DFT results

the short-circuited RuO2(100)/Pca2_1-Hf0.5Zr0.5O2(001)/RuO2(100) heterostructure with each electrode terminated by its O plane (8 cation planes thick, ordered alloy, rutile RuO2 strained to fit the film, abrupt single-domain model, polarization counted from cubic fluorite, with 1/2 N added for each outermost cation at its top interface, polarized away from the top interface, at the interface that the polarization points away from) was studied in r2SCAN+rVV10 (remark: not checked against measurements; the film reconstructed here), where its density of atomic contacts across the interface between film-side Hf and electrode-side Ru equals 6.3 per nm², its min. contact length (film Hf to electrode Ru) equals 3.17 Å and its mean contact distance between the film's hafnium and the electrode's ruthenium atoms equals 3.45 Å.
a ferroelectric Pca2_1 Hf0.5Zr0.5O2(111) film sandwiched between Ru(0001) electrodes under short-circuit conditions (6 cation planes thick, ordered alloy, hcp Ru strained to fit the film, single domain, polarization counted from cubic fluorite, with Ga in place of all the outermost cations and 1/2 O removed for each outermost cation at its top interface, polarized away from the top interface, at the interface that the polarization points toward) was studied in r2SCAN+rVV10 (remark: not checked against measurements), where its density of atomic contacts across the interface between film-side Hf and electrode-side Ru equals 13.3 per nm², its min. contact length (film Hf to electrode Ru) equals 3.00 Å and its mean contact distance between the film's hafnium and the electrode's ruthenium atoms equals 3.31 Å.